Crystal	Symmetry	Functional	Result
triclinic BaAuS6	P-1	r²SCAN+rVV10 shifted to the HSE06 gap	n at 589 nm along the indicatrix axis 34° from the crystallographic c axis 3.21; refractive index at 589 nm in a direction 37° from the b axis 2.55; refractive index at 589 nm in a direction 51° from the a axis 2.69
tetragonal LaNi2SnSb	P4/nmm	r2SCAN meta-GGA	Sb 5p orbital occupancy per atom 3.4; normalized first moment of the occupied Sb 5p projected density of states about EF -3.90 eV
Ti6WCo5	Cmmm	r²SCAN + spin-orbit coupling	μ_orb of W (spins ∥ b) -0.009 Bohr magnetons; mL(W) with spins along the a direction -0.012 Bohr magnetons
tetragonal La4ZnAl3	P4/mmm	r2SCAN meta-GGA	NN La–Zn separation 3.26 angstrom; NN La–Al separation 3.28 angstrom
cubic CuZnCr4Se8	F-43m	HSE06 hybrid DFT	computed electronic band gap 0.0 eV
orthorhombic Ba2SiAsP	Pmmn	r²SCAN+rVV10	colour parameter L* 62; a* 7; yellowness (b*) -4; chroma in the CIE L*a*b* colour space 8
Cs2TcICl5	I4mm	r²SCAN+rVV10	NN Tc–Cl separation 2.37 angstrom; NN Tc–I separation 2.72 angstrom; NN Cs–Cl separation 3.65 angstrom
orthorhombic Fr2NiVS4	Fddd	r²SCAN+rVV10	average spin moment per Ni atom including induced moments 1 Bohr magnetons
orthorhombic YBi3V4O16	C222	r2SCAN meta-GGA	volume per atom 14 Å^3/atom
orthorhombic BaZr2Se4	Cmcm	HSE06 hybrid DFT	computed electronic band gap 0.0 eV
CsCeFeSe3	Cmcm	HSE06 hybrid DFT	computed electronic band gap 1.4 eV
C11b Zr2Pd	-	r2SCAN meta-GGA	PDOS(EF) of zirconium 4d orbitals per eV per atom of Zr 0.65; PDOS(EF) of palladium 4d orbitals per eV per atom of Pd 0.23
orthorhombic iridium monoboride (IrB)	Cmcm	r2SCAN meta-GGA	density of states at the Fermi energy 0.11 per eV per atom
hexagonal Mg14CuSn	P-6m2	r2SCAN meta-GGA	average Bader charge of Cu -2.92 e; average Bader charge of Sn -3.00 e
monoclinic K2PbHgI4	C2/m	r²SCAN+rVV10	computed direct band gap 2.78 eV; computed electronic band gap Eg with SOC included 2.10 eV
Ba8Pd2Pt3	C2/m	r2SCAN meta-GGA	formation energy from the elements -0.6 eV per atom